Simulation summary

1. trigonal FrAu3S2 (P-3m1, no. 164): r²SCAN shifted to the HSE06 gap + SOC refractive index n (λ → ∞) 2.44, high-frequency dielectric constant 5.97, refractive index n (λ = 589 nm) 2.65, static electronic birefringence 0.244, birefringence at 589 nm 0.357, E_onset (direct absorption, α = 1/μm) 2.60 eV
2. triclinic C12H8CdN2O5 (P-1, no. 2): r²SCAN+rVV10 elastic stiffness C45 0.0 GPa, elastic stiffness C46 -0.5 GPa, elastic stiffness C56 0.1 GPa
3. tetragonal Nb3B2 (P4/mbm, no. 127): DFT-r2SCAN DOS at EF 0.27 per eV per atom
4. tetragonal La2TaIr4Ge3 (P-4m2, no. 115): DFT-r2SCAN DOS at EF 0.64 per eV per atom
5. monoclinic La2MgMnO6 (C2/m, no. 12): r²SCAN+U formation energy from the elements -3.20 eV atom⁻¹
6. TlAg3TiSe4 (P-43m): r²SCAN+rVV10 shifted to the HSE06 gap direct optical absorption coefficient α at λ = 589 nm 0.00 per μm, ideal solar cell efficiency for a 0.5 μm thick absorber with direct absorption only 6.4 %
7. triclinic V3W6Mo (P-1, no. 2): DFT-r2SCAN V 3d orbital occupancy per atom 3.9, normalized first moment of the occupied V 3d projected density of states about EF -1.58 eV, W 5d orbital occupancy per atom 5.0, normalized first moment of the occupied W 5d projected density of states about EF -2.68 eV, Mo 4d orbital occupancy per atom 5.2, normalized first moment of the occupied Mo 4d projected density of states about EF -2.78 eV
8. triclinic LiMnV(PO4)3 (P-1, no. 2): r²SCAN+U lithium electric field gradient (Vzz) 0.143 ×10²¹ V/m², EFG asymmetry parameter η at the Li site 0.86, modulus of the lithium nuclear quadrupole coupling e²Qq/h 0.138 MHz, position of the highest-frequency peak in the lithium NQR spectrum 0.077 MHz, manganese electric field gradient (Vzz) -5.89 ×10²¹ V/m², EFG asymmetry parameter η at the Mn site 0.17
9. tetragonal YScAu4 (P4/mmm, no. 123): DFT-r2SCAN unscreened Drude plasma frequency ħω_p 4.45 eV, minimum Drude plasma frequency over polarization directions 4.21 eV, lowest-energy plasmon 10.90 eV, solar absorptivity of the opaque material 49 %, visible light transmittance of a 10 nm film 24 %, width of the photon-energy range with hyperbolic dispersion 0.00 eV
10. tetragonal VNiGa2 (P4/mmm, no. 123): DFT-r2SCAN reflectivity (450 nm) 50 %, reflectivity (550 nm) 51 %, reflectivity (633 nm) 49 %, reflectivity (650 nm) 49 %
11. orthorhombic Li2Ni(PO4)F (Pnma, no. 62): r²SCAN+U F 2p orbital occupancy per atom 5.8, centroid of the occupied F 2p PDOS (E_VBM = 0) -3.69 eV
12. orthorhombic K2SrCu(NO2)6 (Fmmm, no. 69): DFT-r2SCAN elastic stiffness C44 7.8 GPa, elastic stiffness C55 7.1 GPa, elastic stiffness C66 11.7 GPa
13. trigonal RbZnCrCl6 (P312, no. 149): DFT-HSE06 largest unsigned sphere-projected magnetic moment among chromium sites 2.77 Bohr magnetons
14. Y4TaN5 (I4): DFT-r2SCAN ε′(633 nm) -1.1, optical dielectric constant (imaginary part, 633 nm) 1.5
15. orthorhombic Ca5Ag (Pnma, no. 62): DFT-r2SCAN Ag 4d orbital occupancy per atom 9.9, normalized first moment of the occupied Ag 4d projected density of states about EF -5.18 eV
16. triclinic Ag4In5Ga2 (P-1, no. 2): DFT-r2SCAN N_4d(EF) of Ag in states/(eV·Ag atom) 0.054, N_5s(EF) of In in states/(eV·In atom) 0.10, N_5p(EF) of In in states/(eV·In atom) 0.37, N_4s(EF) of Ga in states/(eV·Ga atom) 0.091, N_4p(EF) of Ga in states/(eV·Ga atom) 0.32
17. orthorhombic TlAgF4 (Cmmm, no. 65): r²SCAN shifted to the HSE06 gap refractive index n (λ → ∞) 1.89, high-frequency dielectric constant 3.56, refractive index n (λ = 589 nm) 2.05, static electronic birefringence 0.220, birefringence at 589 nm 0.264, E_onset (direct absorption, α = 1/μm) 1.53 eV
18. Y4Sn2N (I4/mmm): DFT-r2SCAN average Bader volume of Y 17.2 Å3, average Bader volume of Sn 45.8 Å3, average Bader volume of N 15.6 Å3
19. orthorhombic HoCoC2 (Amm2, no. 38): DFT-r2SCAN formation energy from the elements -0.41 eV atom⁻¹
20. La4RuIr2 (C2/m): DFT-r2SCAN DOS at EF 0.52 per eV per atom
21. SrCaSe2 (P4/mmm): r²SCAN+rVV10 electron band mass 0.40 m_e
22. hexagonal YHPo (P-6m2, no. 187): r²SCAN shifted to the HSE06 gap ordinary-ray index of refraction at a wavelength of 589 nm 3.64, refractive index along the c axis at 589 nm 3.88
23. monoclinic Cs2Ho2PuSe6 (C2/m, no. 12): r²SCAN+rVV10 average Bader charge of Cs 0.80 e, average Bader charge of Ho 1.89 e, average Bader charge of Pu 1.85 e, average Bader charge of Se -1.21 e
24. hexagonal Ba3Sr2Bi3 (P63/mcm, no. 193): r²SCAN+rVV10 shear modulus 19.0 GPa, Young's modulus E 46.6 GPa, Poisson ratio (ν) 0.22, density 6.09 g cm⁻³, B 27.4 GPa, Ranganathan–Ostoja-Starzewski anisotropy index 0.32
25. monoclinic Ca2Fe7O11 (C2/m, no. 12): r²SCAN+U calcium electric field gradient (Vzz) 2.73 ×10²¹ V/m², EFG asymmetry parameter η at the Ca site 0.36, modulus of the calcium nuclear quadrupole coupling e²Qq/h 2.69 MHz, position of the highest-frequency peak in the calcium NQR spectrum 0.569 MHz
26. orthorhombic Ba3Pt2Ga2 (Immm, no. 71): DFT-r2SCAN Ga 4p orbital occupancy per atom 2.6, normalized first moment of the occupied Ga 4p projected density of states about EF -2.30 eV
27. tetragonal MgNbMoO6 (P42nm, no. 102): r²SCAN+U average Bader charge of Mg 1.77 e, average Bader charge of Nb 2.91 e, average Bader charge of Mo 2.70 e, average Bader charge of O -1.23 e
28. C15H12Ag2N4O6S (P-1): r²SCAN+rVV10 calculated energy gap 2.33 eV
29. orthorhombic TiIr2Ga2 (Pmmn, no. 59): DFT-r2SCAN unscreened Drude plasma frequency ħω_p 3.65 eV, minimum Drude plasma frequency over polarization directions 2.84 eV, lowest-energy plasmon 14.82 eV, solar absorptivity of the opaque material 46 %, visible light transmittance of a 10 nm film 21 %, width of the photon-energy range with hyperbolic dispersion 0.00 eV
30. tetragonal Mo2Fe (I4/mcm, no. 140): DFT-r2SCAN molybdenum electric field gradient (Vzz) -3.30 ×10²¹ V/m², EFG asymmetry parameter η at the Mo site 0.29, modulus of the molybdenum nuclear quadrupole coupling e²Qq/h 1.76 MHz, position of the highest-frequency peak in the molybdenum NQR spectrum 0.518 MHz, iron electric field gradient (Vzz) -1.42 ×10²¹ V/m², EFG asymmetry parameter η at the Fe site 0.00
31. rhombohedral Y4Ir2Ga (R-3m, no. 166): DFT-r2SCAN bulk modulus 95 GPa
32. triclinic Fe9Ti3O16 (P-1, no. 2): DFT-HSE06 calculated smallest direct band-gap energy Eg,dir 1.68 eV